First-principles data

When an inhibitor layer of pinacolborane (bound by HBpin + H* → BC6H12O2* + H2) on a-SiO₂ with a surface OH coverage of 4.1 per nm² (1.45 nm² cell) is calculated with rev-vdW-DF2//r2SCAN+rVV10 (remark: r2SCAN+rVV10 missed its lab check on layers' densities and losses; one patch of a glass that a learned potential made; sensitive to the site; the slab has a lower form; this layer may not form), the saturation coverage (until sites run out or further molecules gain over 1.0 eV less than the first) is 2.8 molecules per nm².